Simulation summary

As1 B3 Bi1 Sb1 [P3m1, trigonal], silicon dopant on an arsenic site, 1 in every 4 substituted; SevenNet-l3i5 (machine-learned potential); energy of substitution: 0.60 eV
LiInSe2 [Pna21], (010) surface, 8.4 Å film; HSE06@PBE; E<sub>vac</sub> − E<sub>VBM</sub>: 6.63 eV
SrLaGe4 [P6/mmm], (11-20) surface, 6.6 Å film; revPBE; density of states N(E) averaged over approximately E<sub>F</sub> ± 0.2 eV: 0.472 states/eV per atom
Br3 Cl1 H8 Li4 O4 [Pm, monoclinic]; DFT (PBEsol); volume per atom: 11.9 Å³ per atom
Hf1 Mn1 Nb2 P2 [Pmn2<sub>1</sub>, orthorhombic]; r2SCAN+rVV10 (remark: doubtful: it includes the strain energy of another functional's geometry); heat of formation: -0.82 eV/atom
Mo1 Ni1 Si1, (110)-oriented film, thickness ≈ 10 Å, indices referred to the ordered cell, Nb substituted for the outermost Mo; DFT (PBE); work function Φ: 4.40 eV
Al4 Ge1 O8 (001) [C2/m, monoclinic], thickness t = 7.6 Å; HSE06@PBE; computed E<sub>g</sub>^dir: 3.702 eV
CoCu4 [C2/m]; DFT (PBEsol); heat of formation: 0.10 eV/atom